HSE predicts that a neutral Y-on-In antisite (site 2 of 3) in Y6In5Ga (C2/m) (36-atom cell) has a mean density of states in a window of roughly ±0.4 eV centred on EF of 0.547 states/eV per atom. r2SCAN+rVV10 gives the Ca-Ni-Pd-Ga compound CaNiPd₃Ga₆ (P6̄m2) a mean density of states in a window of roughly ±0.4 eV centred on EF of 0.339 states/eV per atom. r2SCAN-L gives TiCoAl5 (P4/mmm) a mean density of states in a window of roughly ±0.4 eV centred on EF of 0.408 states/eV per atom. r²SCAN gives In substituting for Au in A15 Zr3Au (Pm-3n) (1 in 8) a mean density of states in a window of roughly ±0.4 eV centred on EF of 0.907 states/eV per atom. optPBE-vdW gives Hg on the Zn site (HgZn) (12-fold site) in BaZn₆Si₂ (barium zinc silicide) (P4/mmm) (substituted fraction x = 1/24) (remark: doubtful) a mean density of states in a window of roughly ±0.4 eV centred on EF of 0.285 states/eV per atom. r2SCAN+rVV10 predicts that S on the C site (S_C) (site 1 of 2) in V₄GaC₃ (vanadium gallium carbide) (P6₃/mmc) (S doping level: 16.7%) has a mean density of states in a window of roughly ±0.4 eV centred on EF of 0.561 states/eV per atom. v2-sregTM predicts that Nb on the In site (NbIn) in CuAl2-type AgIn₂ (substituted fraction x = 1/16) has a mean density of states in a window of roughly ±0.4 eV centred on EF of 0.477 states/eV per atom. LDA predicts that Sc on a lattice site (ScMo) in bcc molybdenum (substituted fraction x = 1/32) (remark: doubtful) has a mean density of states in a window of roughly ±0.4 eV centred on EF of 0.620 states/eV per atom. LDA gives Bi on the Sc site (BiSc) (8-fold site) in Sc₅Si₃ (scandium silicide) (P6₃/mcm) (Bi doping level: 10%) a mean density of states in a window of roughly ±0.4 eV centred on EF of 0.752 states/eV per atom. HSE predicts that Mn on the Ir site (MnIr) in Sr-Ru-Ir-Ga compound SrRu₂IrGa₄ (R3̄m) (substituted fraction x = 1/4) has a mean density of states in a window of roughly ±0.4 eV centred on EF of 0.374 states/eV per atom, a spin polarisation of the electronic states near the Fermi level of -4.93 % and a maximum spin magnetic moment on a single atom of 4.060 μ_B. r²SCAN gives Al on the Si site (AlSi) (site 1 of 4) in ordered W₀.₅Mo₀.₅Si₂C₃ (P3m1) (substituted fraction x = 1/16) a mean density of states in a window of roughly ±0.4 eV centred on EF of 0.275 states/eV per atom. HSE gives ordered Hf₀.₅Ti₀.₅TaCr (C2/m) a mean density of states in a window of roughly ±0.4 eV centred on EF of 0.622 states/eV per atom and a ΔH_mix relative to TiTaCr (Imma) and HfTaCr (Imma) of 19.75 meV atom⁻¹. WC gives Zn substituting for Mn (site 1 of 2) in RuMn3S6 (R-3) (1 in 9) (remark: not the ground state; doubtful: the result may owe much to the strain of another method's geometry) a mean density of states in a window of roughly ±0.4 eV centred on EF of 0.595 states/eV per atom, a spin polarisation of the electronic states near the Fermi level of 16.20 %, a total spin moment ms of the cell of 27.05 μ_B and a maximum spin magnetic moment on a single atom of 3.623 μ_B. rev-vdW-DF2 predicts that a neutral W vacancy (site 3 of 3) in VW3Se8 (Pmm2) (24-atom cell) has a mean density of states in a window of roughly ±0.4 eV centred on EF of 0.642 states/eV per atom and a maximum spin magnetic moment on a single atom of 0.011 μ_B. GGA-PBEsol predicts that a neutral interstitial N atom (Nᵢ) in La₃RhAl₃Ge₂ (lanthanum rhodium aluminum germanide) (P31m) (calculated in a cell of 27 atoms) has a mean density of states in a window of roughly ±0.4 eV centred on EF of 0.468 states/eV per atom. v2-sregTM predicts that a neutral B vacancy (site 1 of 2) in CaCr2B6 (Immm) (27-atom cell) has a mean density of states in a window of roughly ±0.4 eV centred on EF of 0.410 states/eV per atom. vdW-DF-cx predicts that SrCoO2Br (Cmcm) has a mean density of states in a window of roughly ±0.4 eV centred on EF of 0.534 states/eV per atom, a spin polarisation of the electronic states near the Fermi level of -96.23 % and a maximum spin magnetic moment on a single atom of 1.631 μ_B. GGA-PBEsol gives a neutral Ir monovacancy (VIr) (site 1 of 2) in Ti-Ir-Al compound Ti₆Ir₇Al₁₆ (Fm3̄m) (calculated in a cell of 29 atoms) a mean density of states in a window of roughly ±0.4 eV centred on EF of 0.481 states/eV per atom. GGA-PBEsol gives a neutral Au vacancy (next to 3 Au, 3 Ge and 8 Sc) in Sc4Au3Ge (R-3m) (32-atom cell) a mean density of states in a window of roughly ±0.4 eV centred on EF of 0.841 states/eV per atom. vdW-DF2 gives the Ca-Pd-Pt-Al compound Ca₂Pd₃Pt₃Al₄ (Cmmm) (remark: doubtful) a mean density of states in a window of roughly ±0.4 eV centred on EF of 0.314 states/eV per atom. GGA-PBEsol gives a neutral Zr vacancy (20-fold site) in ZrFeCo2 (C2/m) (36-atom cell) (remark: doubtful: it relaxed to a cell whose proportions differ from the given one's by over 8%) a mean density of states in a window of roughly ±0.4 eV centred on EF of 1.220 states/eV per atom, a spin polarisation of the electronic states near the Fermi level of -18.20 %, a total spin moment ms of the cell of 26.63 μ_B and a maximum spin magnetic moment on a single atom of 2.194 μ_B. r²SCAN gives Hf4Ti3CN6 (R3m) a mean density of states in a window of roughly ±0.4 eV centred on EF of 0.336 states/eV per atom. r2SCAN+SOC gives Ge on the Al site (GeAl) in L12 Pt₃Al (substituted fraction x = 1/8) a mean density of states in a window of roughly ±0.4 eV centred on EF of 0.529 states/eV per atom. LDA predicts that Co4Pd3Ni3 (P3m1) (remark: doubtful) has a mean density of states in a window of roughly ±0.4 eV centred on EF of 1.880 states/eV per atom, a spin polarisation of the electronic states near the Fermi level of -0.28 % and a maximum spin magnetic moment on a single atom of 1.794 μ_B.